First-principles data

According to r2SCAN meta-GGA, tantalum oxide (Ta11O2) in P1 has a Ta 5d PDOS per atom integrated over occupied states of 3.9, a DOS-weighted average of E − E_F over occupied Ta 5d states of -2.05 eV, an O 2p PDOS per atom integrated over occupied states of 4.8 and a DOS-weighted average of E − E_F over occupied O 2p states of -8.26 eV.
According to r²SCAN+rVV10, CsInCl4 in I41/a has a Cs 5p PDOS per atom integrated over occupied states of 6.0, a normalized first moment of the occupied Cs 5p projected density of states about the VBM of -5.44 eV, an In 5s PDOS per atom integrated over occupied states of 0.8, a normalized first moment of the occupied In 5s projected density of states about the VBM of -5.75 eV, an In 5p PDOS per atom integrated over occupied states of 1.3 and a Cl 3p PDOS per atom integrated over occupied states of 5.5.
According to r2SCAN meta-GGA, intermetallic Y4RhIr in C2/c has an Y 4d PDOS per atom integrated over occupied states of 2.0, a DOS-weighted average of E − E_F over occupied Y 4d states of -2.07 eV, a Rh 4d PDOS per atom integrated over occupied states of 8.4, a DOS-weighted average of E − E_F over occupied Rh 4d states of -2.79 eV, an Ir 5d PDOS per atom integrated over occupied states of 8.1 and a DOS-weighted average of E − E_F over occupied Ir 5d states of -2.79 eV.
According to r2SCAN meta-GGA, Sc2Pt9Ga in P4/mmm has a Ga 4p PDOS per atom integrated over occupied states of 2.1 and a DOS-weighted average of E − E_F over occupied Ga 4p states of -4.92 eV.
At the r2SCAN meta-GGA level, rhodium indium tin boride (Rh6In2Sn3B2) in P-62m shows a Sn 5s PDOS per atom integrated over occupied states of 1.3, a DOS-weighted average of E − E_F over occupied Sn 5s states of -7.82 eV, a Sn 5p PDOS per atom integrated over occupied states of 2.4, a DOS-weighted average of E − E_F over occupied Sn 5p states of -3.95 eV, a B 2p PDOS per atom integrated over occupied states of 2.3 and a DOS-weighted average of E − E_F over occupied B 2p states of -4.57 eV.
According to r²SCAN+rVV10, C2H5ClN6PbS in P21/c has a N 2p PDOS per atom integrated over occupied states of 3.6, a normalized first moment of the occupied N 2p projected density of states about the VBM of -5.85 eV, a H 1s PDOS per atom integrated over occupied states of 0.5, a normalized first moment of the occupied H 1s projected density of states about the VBM of -7.93 eV, a S 3p PDOS per atom integrated over occupied states of 4.3 and a normalized first moment of the occupied S 3p projected density of states about the VBM of -2.08 eV.
According to r²SCAN+rVV10, rubidium neptunium zirconium sulfide (Rb3Np2ZrS6) in C2/m has a S 3p PDOS per atom integrated over occupied states of 4.8 and a DOS-weighted average of E − E_F over occupied S 3p states of -4.03 eV.
At the r2SCAN meta-GGA level, intermetallic YScRhCu in F-43m shows a Cu 3d PDOS per atom integrated over occupied states of 9.7 and a DOS-weighted average of E − E_F over occupied Cu 3d states of -3.30 eV.